ZnO (P63mc) at a doping level of 1.2×10²¹ cm⁻³ (2.78% substitution of Zn by Sc), regular array of uncharged dopant atoms, r2SCAN-optimized cell of the undoped host, site point group 3m
functional: DFT-r2SCAN
remark: not checked against measurements
average first-shell distance around scandium: 1.992 Å
smallest first-neighbour distance around scandium: 1.989 Å
longest first-neighbour distance around the scandium atom: 2.001 Å
deviation of the scandium position from the ideal site: 0.04 Å
mean undoped-host bond length at the substitution site: 1.973 Å